Simulation summary

## SnSi2 (I-4m2)
GFN1-xTB (tight binding) results
V/N: 25.1 Å^3/atom

## Heusler MnCo$_2$Ge, at 5 GPa
MS2 results
net magnetic moment μ: 1.25 μB per atom
measured: MnCo2Ge (Fm-3m) at ambient pressure: saturation moment per atom = 1.28 μB

## Al1 Cu1 Y1 Zn1 (#160), constrained to the CaCuZnAl lattice
LDA results
density of states within about 0.2 eV of the Fermi energy: 0.557 states/eV per atom
average v$_F$: 4.876 10⁵ m/s

## orthorhombic caesium lead bromide, [001] axis strained uniaxially by -0.8%
HISS results
calculated smallest direct gap: 4.146 eV

## Ir1 Rh1 W2 (#25)
HSE06 results
wavenumber of the lowest-lying optical phonon at the Brillouin zone centre (negative if imaginary): 62.80 1/cm

## Cs1 H1 O1 (#36), ε$_{biax}$ = -1.5% in the (001) plane
MACE-MPA-0 (machine-learned potential) results
wavenumber of the lowest-lying optical phonon at the Brillouin zone centre (negative if imaginary): 49.77 1/cm

## Au1 I2 Na3 (#139)
PBEsol results
remark: without LO-TO splitting
top zone-centre optical mode: 158 1/cm

## Ce6 Ga2 N1 O1 (#225)
PBEsol results
crystallographic density D$_x$: 7.826 g/cm^3
average distance from each atom to its closest neighbor: 2.565 Å
a-axis lattice constant: 9.500 Å
average nearest-neighbor distance around N (CN = 6): 2.364 Å
average nearest-neighbor distance around O (CN = 6): 2.386 Å

## Al2 La1 Pt3 (#191), +2.25% shear, axes [0001] and [11-20]
vdW-DF-C09 results
density of states within about 0.2 eV of the Fermi energy: 0.333 states/eV per atom
strain energy per atom: 2.015 meV/atom
shear stress τ: 1.566 GPa

## AuGeTe4 (C2/m), -1.2% biaxial strain in the (010) plane
PBEsol results
density of states within about 0.2 eV of the Fermi energy: 0.530 states/eV per atom
strain energy per atom: 2.194 meV/atom
average in-plane normal stress (+ tensile, − compressive): -1.181 GPa

## F2 Lu2 O1 Se1 (#166), ε$_{biax}$ = -1% in the (11-20) plane
HSE06 results
calculated smallest direct gap: 3.869 eV

## Al1 Ga1 N5 Sc3 (#1)
PBEsol results
isotropic shear modulus μ (Hill approximation): 52.28 GPa
E$_{Hill}$: 141.6 GPa
maximum zone-centre phonon frequency ω$_{max}$ of the modelled cell: 635.7 1/cm
ΔH$_{mix}$ relative to GaAl$_4$N$_5$ (I-4) and GaSc$_4$N$_5$ (I-4): 33.14 meV/atom
isotropic Poisson ratio (VRH): 0.354
longitudinal wave speed c$_L$ in a polycrystal: 7.706 km/s